Q: What does ωB97X-D3(BJ) give for gaseous Co(tBu-dad)⁻ (quintet, anion of: (1,4-di-tert-butyl-1,4-diazabutadiene)cobalt) (remark: a ground state's spin is unsure)?
A: The zero-point vibrational energy is 7.824 eV.

Q: What does a mean-field microkinetic model on RPBE//rev-vdW-DF2 (worse than guessing on published processes) give for thermal ALD, film: Mo<sub>3</sub>Si, starting surface: Mo<sub>3</sub>Si(110), Si-terminated, pulse sequence: Mo(C<sub>6</sub>H<sub>6</sub>)<sub>2</sub>, Si<sub>2</sub>Cl<sub>6</sub>, H<sub>2</sub> (doses: 10 Pa for 2 s then 100 Pa for 10 s then 100 Pa for 10 s, with 5 s purges) (remark: this model missed its lab check; the model has no sink for the precursor's carbon, so any that stays limits growth; some by-products' volatility is assumed; no growth of Mo3Si; that may be false, as this functional puts deposition too far uphill)?
A: The net Mo GPC at 100 °C is 0.00 atoms/nm², the net Si GPC at 100 °C is 0.00 atoms/nm², the net Mo GPC at 200 °C is 0.00 atoms/nm², the net Si GPC at 200 °C is 0.00 atoms/nm², the net Mo GPC at 300 °C is 0.00 atoms/nm² and the net Si GPC at 300 °C is 0.00 atoms/nm².

Q: What does DFT-LDA give for Ge:ZrO<sub>2</sub>, tetragonal P42/nmc, 3.12% cation-site substitution with 1.56% O-site vacancies that are not charge-compensated (unstressed, disorder represented by a single Zr<sub>31</sub>GeO<sub>63</sub> quasirandom cell) (remark: the same calculation in r2SCAN+rVV10 missed its lab check)?
A: The ΔE vs. Pca2_1 is -7.8 meV per formula unit.

Q: What does transition-state theory on CCSD(T)//PBE0-D3(BJ) give for the gas-phase reaction SiH3(vinyl) → SiH2 + C2H4 (remark: not checked against measurements)?
A: The log10 of the high-pressure-limit rate constant in s⁻¹ at 200 °C is -17.8, the log10 of the high-pressure-limit rate constant in s⁻¹ at 300 °C is -12.3 and the log10 of the high-pressure-limit rate constant in s⁻¹ at 400 °C is -8.5.

Q: What does r²SCAN-D4//ωB97X-D3(BJ) give for the gas-phase dissociative electron attachment e⁻ + Rh(acac)(C2H4) → Rh(C2H4)⁻ + acac (acac: acetylacetonato) (remark: not checked against measurements)?
A: The 0 K thermochemical limit for the reaction is 2.97 eV.

Task: estimate the hybrid DFT (HSE06) result for Ti<sub>In</sub> in cubic InP (F-43m, cubic) (most stable configuration of each charge state).
Answer: relaxation volume for q = +1, E<sub>F</sub> at the VBM -6.5 Å³, relaxation volume of the defect with charge +1, electron chemical potential at the CBM 7.6 Å³, dΔE_f/dε for (001) in-plane biaxial strain (positive in tension), q = +1, ε<sub>F</sub> = 0 at the VBM 26 meV/% and linear coefficient of E<sub>f</sub>(ε) for uniaxial stress in the [110] direction, ε > 0 in tension, charge state +1, ε<sub>F</sub> at the VBM 13 meV/%

Task: estimate the hybrid DFT (HSE06) result for Pt<sub>i</sub> in β-Si<sub>3</sub>N<sub>4</sub> (charge -1, spin 1/2, about C3h symmetry, nucleus: N with 3 Si at 1.73 to 1.74 Å, 5.42 Å from the atom with the most spin, mean of 6 alike) (remark: this charge is never the stable one).
Answer: ¹⁴N A-tensor eigenvalue of smallest magnitude 0.84 MHz, intermediate-magnitude principal value of the ¹⁴N hyperfine tensor 0.85 MHz, principal ¹⁴N hyperfine coupling constant of largest magnitude 1.18 MHz and part of the ¹⁴N hyperfine constant a<sub>iso</sub> due to core-electron spin polarization -0.06 MHz

Task: estimate the hybrid DFT (HSE06) result for C on Si's site next to a vacancy of O in α-quartz SiO2 (P3221) (charge +1, spin 1/2, about C1 symmetry, nucleus: Si with 3 O at 1.62 Å, with the most spin) (remark: this charge is never the stable one; the isotropic part lacks core polarization).
Answer: ²⁹Si A-tensor principal component of least magnitude -1032 MHz, ²⁹Si principal hyperfine coupling constant (intermediate in magnitude) -1032 MHz and largest-magnitude principal value of the ²⁹Si hyperfine tensor -1201 MHz

Q: What does PBEsol ΔSCF on r²SCAN+rVV10 geometries give for a surface O atom (bonded to 2 H and Hf; donating an H bond to F; 0.5 Å above the adsorbate-free surface's top heavy atom) beside reacted HF (split into F (on Hf) and H (on O)) on hydroxylated monoclinic HfO2(-111), with 2.3 terminal OH and 2.3 bridging OH per nm² (coverage 0.76 per nm²) (remark: its lab check passed, but had no case like this; other products may be lower)?
A: The O 1s BE (vs. E<sub>vac</sub> of the adsorbate-free surface, one-point calibration to experiment) is 538.99 eV and the ΔE<sub>B</sub>(O 1s) relative to the substrate line is 3.64 eV.

Task: estimate the ωB97M-V//ωB97X-D3(BJ) result for the dissociation of gas-phase HfFCl<sub>3</sub>⁺ into HfCl<sub>3</sub>⁺ and F (remark: not checked against measurements).
Answer: 0 K dissociation energy 3.14 eV

Q: What does r²SCAN+rVV10 give for monoclinic (P21/c) ZrO2 with Gd on 3.12% of the cation sites, Sc on 3.12% of the cation sites and compensating vacancies on 1.56% of the O sites (stress-free, one quasi-random Zr30GdScO63 cell) (remark: not checked against measurements)?
A: The minimum pseudocubic lattice parameter is 5.145 Å, the b<sub>pc</sub> (a<sub>pc</sub> ≤ b<sub>pc</sub> ≤ c<sub>pc</sub>) is 5.238 Å and the long-axis lattice parameter of the pseudocubic cell is 5.292 Å.

Task: estimate the PBE0-D3(BJ)//ωB97X-D3(BJ) result for gaseous NiCl(NH2) (name: amidochloronickel) (remark: not checked against measurements).
Answer: ionization energy without geometry relaxation 9.62 eV, VEA 1.85 eV, AEA 1.89 eV and anion vertical detachment energy 1.94 eV

Q: What does PBEsol on HSE06 geometries give for O<sub>i</sub> in monoclinic ZnGaInO<sub>4</sub> (P2/m, monoclinic) (Ga and Zn ordered in rows, charge -1, spin 1/2, about Cs symmetry, nucleus: Ga with 5 O at 1.82 to 2.09 Å, 3.35 Å from the atom with the most spin) (remark: this charge is never the stable one; the state is in doubt)?
A: The C<sub>Q</sub>(⁶⁹Ga) is 15.3 MHz and the N↑ − N↓ in the atom's Voronoi cell is -0.001 electrons.

Q: What does ωB97M-V/SMD//B3LYP-D4 give for the aqueous cleavage of the Si-H bond of Si(SiH3)(CH3)(OH)-H (a cluster model of silicon with carbon) by water (model with 3 extra explicit waters, reacting associatively in pure water) (remark: this method missed its lab check)?
A: The ΔG‡(25 °C, largest rise from reactants or any earlier minimum) is 120.1 kJ mol⁻¹ and the lg(k/s⁻¹) per bond from Eyring theory in pure H2O at 25 °C is -8.2.

Q: What does HSE06-D3(BJ)//r²SCAN+rVV10 give for the etch step (*Ge)(*GeH)(*Si)SiH + HCl(g) → (*Ge)(*GeH)(*Si)SiCl + H2(g) (HCl replacing H) on H-terminated Si<sub>0.5</sub>Ge<sub>0.5</sub>(100)-(2×1) surface with one H per dimer atom (one Si at the site coordinated before the step to H at 1.49 Å, Si at 2.36 Å and Ge at 2.40 and 2.45 Å, 1.22 nm² simulation cell) (remark: not checked against measurements; one random arrangement of the alloy)?
A: The adsorption energy E<sub>ads</sub> prior to reaction, with negative values for exothermic adsorption is -0.22 eV, the reaction energy ΔE = E(separated products) − E(separated reactants) is -0.83 eV, the ΔE<sub>rxn</sub> (separated reactants → adsorbed products, before desorption) is -0.89 eV and the E<sub>des</sub> of the gaseous product is 0.06 eV.

Task: estimate the DFT (r2SCAN) result for Se on Ir's site at the intrinsic stacking fault on (111) in Ir (Fm-3m) (remark: not checked against measurements; a lower structure may be missing).
Answer: ΔE<sub>seg</sub> (site adjacent to the fault plane, nearest position, negative = segregation favored) -0.431 eV

Task: estimate the PBEsol (partly with r²SCAN force constants) + T-matrix and Boltzmann transport result for Zn<sub>i</sub> in c-BN (defect charge +2, concentration 1e20 cm⁻³, carrier-phonon scattering not included) (remark: the same calculation in r2SCAN missed its lab check on dopants that give free carriers; the defect's scattering is probably a little low; from a small supercell, whose images affect the defect strongly).
Answer: average rate of phonon scattering by defects at 3 THz 1.6 ns⁻¹, average rate of phonon scattering by defects at 4 THz 15 ns⁻¹, average rate of phonon scattering by defects at 6 THz 180 ns⁻¹, average rate of phonon scattering by defects at 8 THz 180 ns⁻¹, average rate of phonon scattering by defects at 12 THz 110 ns⁻¹ and average rate of phonon scattering by defects at 16 THz 190 ns⁻¹

Q: What does scalar-relativistic CCSD(T) give for a two-atom system of uncharged Mo and Xe in free space (most stable electronic state found, E = 0 for the dissociated atoms) (remark: not checked against measurements)?
A: The potential energy of interaction with the atoms 0.8 Å apart is 654.1 eV, the potential energy of interaction with the atoms 0.9 Å apart is 420.9 eV, the potential energy of interaction with the atoms 1 Å apart is 279.7 eV, the potential energy of interaction with the atoms 1.1 Å apart is 188.7 eV, the potential energy of interaction with the atoms 1.2 Å apart is 128.0 eV and the potential energy of interaction with the atoms 1.3 Å apart is 88.45 eV.

Task: estimate the DFT (r2SCAN) result for rhombohedral Ni<sub>3</sub>Mg<sub>2</sub>P (R-3m, rhombohedral) (remark: not checked against measurements).
Answer: P p-orbital share of the PDOS at E<sub>F</sub> 11 % and P-d fraction of the projected DOS at the Fermi energy 1 %

Q: What does r²SCAN on r²SCAN+rVV10 geometries give for one He atom in amorphous Al<sub>2</sub>O<sub>3</sub> network (most stable location in one simulation box, center-to-nearest-atom distance in undisturbed glass: 2.52 Å, shortest contact: He···Al 2.58 Å) (remark: not checked against measurements; a learned potential made the glass)?
A: The dissolution energy (referenced to the free gas, negative if favorable) is 0.15 eV.

Task: estimate the r²SCAN+rVV10 result for the reaction N-H* + AsH3 → N-AsH2* + H2 on amorphous Si<sub>2</sub>N<sub>2</sub>O (1.7 NH<sub>2</sub>/nm², 3.4 OH/nm², 3.4 NH/nm²) (slab cell with a surface area of 1.18 nm²) (remark: not checked against measurements; its edge-sharing tetrahedra may be unusually reactive; one patch of a glass that a learned potential made; the slab has a lower form).
Answer: adsorbed-product state energy with respect to the isolated reactants 0.41 eV, net reaction energy with reactants and products at infinite separation 0.44 eV and by-product desorption energy 0.02 eV

Task: estimate the r²SCAN-D4//ωB97X-D3(BJ) result for the gas-phase dissociative electron attachment e⁻ + Ti(NEt2)2 → Ti(NEt2) + NEt2⁻ (remark: not checked against measurements; a ground state's spin is unsure).
Answer: 0 K thermochemical limit for the reaction 2.82 eV

Q: What does r²SCAN+rVV10 give for initially clean Cu(111) after adsorption of 4.6 I atoms per nm² (A = 0.66 nm² per surface cell)?
A: The mean Bader charge (added I bonded to 3 Cu, in an hcp hollow) is -0.30 e and the mean I-Cu bond length (added I bonded to 3 Cu, in an hcp hollow) is 2.649 Å.

Q: What does r²SCAN+rVV10 give for a free-standing (111) slab of monoclinic (P21/c) ZrO<sub>2</sub> with 5 cation layers (1-by-2 cell, both faces clean) (remark: not checked against measurements)?
A: The mean bond length in cation plane 1 from each surface, averaged over both sides is 2.115 Å, the mean bond length in cation plane 2 from each surface, averaged over both sides is 2.139 Å and the mean bond length in cation plane 3 from each surface, averaged over both sides is 2.140 Å.

Q: What does detailed balance with unit sticking on rev-vdW-DF2 give for cyclo[C(CHCH<sub>3</sub>)CHCHCHCH] on the Ni termination of δ-Ni<sub>2</sub>Si(100) (cell axes b < a < c) (remark: this method missed its lab check on binding energies)?
A: The log10 k<sub>des</sub>(200 °C) in s⁻¹ is -9.8, the log10 k<sub>des</sub>(300 °C) in s⁻¹ is -4.8 and the log10 k<sub>des</sub>(400 °C) in s⁻¹ is -1.4.

Q: What does transition-state theory with Eckart tunneling on PW6B95-D3(BJ)//ωB97X-D3(BJ) give for the gas-phase reaction CH3CH2SH + Si(OH)3(Si(OH)3) → SiH(OH)3 + Si(OH)3(SCH2CH3) (second reactant: a molecular model of an oxygen vacancy, which is an Si-Si bond; surface modeled: silica) (remark: not checked against measurements)?
A: The log10 of the high-pressure-limit rate constant (cm³ molecule⁻¹ s⁻¹) at 100 °C is -38.5, the log10 of the high-pressure-limit rate constant (cm³ molecule⁻¹ s⁻¹) at 200 °C is -33.7, the log10 of the high-pressure-limit rate constant (cm³ molecule⁻¹ s⁻¹) at 300 °C is -30.6 and the log10 of the high-pressure-limit rate constant (cm³ molecule⁻¹ s⁻¹) at 400 °C is -28.4.

Q: What does transition-state theory on PBE0-D3(BJ) give for the gas-phase reaction Ti(OMe)3(OiPr) → Ti(OH)(OMe)3 + propene (remark: not checked against measurements)?
A: The log10 of the high-pressure-limit rate constant in s⁻¹ at 200 °C is -14.0, the log10 of the high-pressure-limit rate constant in s⁻¹ at 300 °C is -9.2 and the log10 of the high-pressure-limit rate constant in s⁻¹ at 400 °C is -5.7.

Task: estimate the DFT (r2SCAN) result for polar orthorhombic (Pca21) HfO2 with Sn on 6.25% of the cation sites and uncompensated vacancies on 1.56% of the O sites (stress-free, one quasi-random Hf30Sn2O63 cell, uniform polarization reversal through the tetragonal structure) (remark: the same calculation in r2SCAN+rVV10 missed its lab check; the tetragonal structure is distorted; real films switch at far lower fields).
Answer: intrinsic coercive field for forward switching, from the steepest slope of the energy path 15.6 MV/cm and intrinsic coercive field from the maximum slope of the switching path, backward 11.5 MV/cm

Q: What does DFT (PBEsol) give for the Σ25 (534)[11-2] symmetric tilt grain boundary in rock-salt TiN (remark: not checked against measurements)?
A: The work of separation (W<sub>sep</sub>) is 3.63 J m⁻².

Task: estimate the ωB97M(2)//PBE0-D3(BJ) result for the gas-phase reaction Ir(acac)(chd) + H2 → IrH(chd) + Hacac (acac: acetylacetonato, chd: 1,3-cyclohexadiene) (remark: not checked against measurements).
Answer: molar enthalpy of reaction, Δ_rH_m, at 298 K 173.2 kJ mol⁻¹

Task: estimate the r²SCAN-D4//ωB97X-D3(BJ) result for the gas-phase ion-pair formation e⁻ + BMe2(OAc) → BMe2⁺ + OAc⁻ + e⁻ (remark: not checked against measurements).
Answer: 0 K thermochemical limit for the reaction 8.47 eV

Q: What does CCSD(T)//ωB97X-D3(BJ) give for the gas-phase dissociative electron attachment e⁻ + chd → C6H7⁻ (SMILES [CH]1C=CC=CC1) + H (parent molecule: 1,3-cyclohexadiene) (remark: not checked against measurements)?
A: The 0 K thermochemical limit for the reaction is 2.69 eV.